With r²SCAN+U, with HSE06's ε∞, we obtain for CaV3O8 (C2/m) a low-frequency dielectric constant of 19.1. With r²SCAN with the gap of HSE06, with independent particles, we obtain for Tl2TiO3 (thallium titanium oxide) (#62) a film extinction coefficient at 365 nm of 0.02 and a film RI at 365 nm of 2.78. With r2SCAN meta-GGA, we obtain for the (001) face of intermetallic CaTi2Rh3 (#123) a surface formation energy of 0.84 J m-2. Calculations on the (001) face of intermetallic Ni3CuBe2 (#123) (no spin) with r²SCAN+rVV10 yield a surface formation energy of 2.49 J m-2. Calculations on intermetallic Zr2TcIn (#123) with r2SCAN meta-GGA yield an e-ph-limited resistivity at 300 K, minimised over current direction of 30.82 uOhm cm. With strained cells' levels (r²SCAN, without spin-orbit coupling), we obtain for K2PdSe2 (Immm) a hole deformation potential of 1.0 eV. With HSE06 hybrid DFT, we obtain for Ra4ZrTi3O12 (radium zirconium titanium oxide) (#107) a heat of formation of -3.15 eV atom⁻¹. With r2SCAN meta-GGA, we obtain for the (116) face of intermetallic ZrNb2Pd9 (#139) a surface formation energy of 1.89 J m-2.